DFT results

clean TiN(100) surface, reaction RuCpEt(CO)2 → Ru(C5H5)(CO)2* + Et* (RuCpEt(CO)2 = dicarbonyl(cyclopentadienyl)(ethyl)ruthenium), 1.16 nm² cell / rev-vdW-DF2//r2SCAN+rVV10 (remark: r2SCAN+rVV10 missed its lab check on barriers; a structure isn't fully relaxed) / Ea from the adsorbed state 1.22 eV / apparent barrier (transition state vs. separated reactants) -0.06 eV